Calculated properties

a 5-atom Mo cluster on bare monoclinic WO3(001) (unreacted with the surface) was studied in rev-vdW-DF2 (remark: the same calculation in r2SCAN+rVV10 missed its lab check; the flat form isn't level), where its energy change on going from the flat-lying to the heaped or upright form equals -1.08 eV.
Within rev-vdW-DF2, the transition state for diffusion of O into the Si/Ti-terminated Ti5Si3(0001) surface (the most weakly bound atom of an adsorbed layer of 4.2 O atoms/nm² (2 per cell), with the others left on the surface, between its most stable site on the surface and that up to 2.15 Å deep) (remark: the saddle leads to a state with another adatom moved) is found to have a frozen-host vibration frequency of the oxygen atom for the softer of its two modes transverse to the path of 370 cm⁻¹ and a larger of the two oxygen normal-mode frequencies transverse to the reaction path with the host immobilized of 753 cm⁻¹.
Within r2SCAN (VASP), As solute atom at an Ag lattice site, coherent TB on (111), in Ag (No. 225) (remark: not checked against measurements) is found to have an E_seg at the site nearest the fault plane, negative for binding of -0.023 eV.
Within r2SCAN ΔSCF on r2SCAN+rVV10 geometries, a surface O atom (bonded to 3 Hf; 3.9 Å below the adsorbate-free surface's top heavy atom) beside reacted WCl6 (split into Cl5W (on Hf and O) and Cl (on Hf)) on amorphous HfO2 with 6.7 OH per nm² (coverage 0.84 per nm²) (remark: its lab check passed, but had no case like this; one small patch, and a learned potential made the glass; other products may be lower) is found to have an E_B(O 1s) (adsorbate-free surface E_vac = 0, calibrated to one experimental line) of 534.13 eV, an O 1s core-level shift with respect to the substrate line of -0.21 eV, an initial-state component of the O 1s binding energy shift with respect to the substrate line of -0.26 eV and a ΔBE_final(O 1s) vs. substrate peak of 0.05 eV.